{"compound": "Ba2MnF7", "space_group": "C2/c, No. 15", "method": "r2SCAN+U", "crystallographic density Dx [g/cm³]": 4.86, "E_compound − E_competing phases [meV/atom]": 41}
{"compound": "CdCr2SeS3", "space_group": "Imm2, No. 44", "method": "r²SCAN", "formation energy [eV/atom]": -0.96}
{"compound": "InThMo2N5", "space_group": "P2_1/m, No. 11", "method": "r²SCAN", "formation energy [eV/atom]": -0.79}
{"compound": "ordered GeSe0.5S0.5", "space_group": "Pmc2_1, No. 26", "method": "r²SCAN", "electronic dielectric constant": 11.83}
{"compound": "LiNiO2", "space_group": "C2/m", "method": "r2SCAN+U", "remark": "the magnetic order is undecided", "magnetic moment [μ_B/atom]": 0.25}
{"compound": "Sc3ZrO", "space_group": "Cm", "system": "(20-1) surface", "method": "r²SCAN", "surface energy σ [J/m2]": 1.46}
{"compound": "Ni4Si3", "space_group": "Pnma, No. 62", "method": "r²SCAN", "formation energy [eV/atom]": -0.38}
{"compound": "pyrochroite manganous hydroxide", "space_group": "P-3m1, No. 164", "method": "r2SCAN+U, by a search for non-collinear orders", "total magnetization from a noncollinear calculation [μB per formula unit]": 0.00}
{"compound": "CaCuNiTe3", "space_group": "Ama2", "method": "r²SCAN", "mean atomic volume [Å^3/atom]": 26.5}
{"compound": "BaV3NS4", "space_group": "Pmmn, No. 59", "method": "HSE06", "largest local moment [Bohr magnetons]": 1.60, "Js [T]": 0.00, "energy of the lowest non-ferromagnetic order relative to the ferromagnetic state [meV per magnetic atom]": -31}
{"compound": "SrZnSnSe4", "space_group": "Pnnm, No. 58", "method": "r²SCAN", "magnetic moment [μ_B/atom]": 0.00}
{"compound": "FeMoF6", "space_group": "P2/m, No. 10", "method": "r2SCAN+U", "theoretical energy band gap [eV]": 1.12}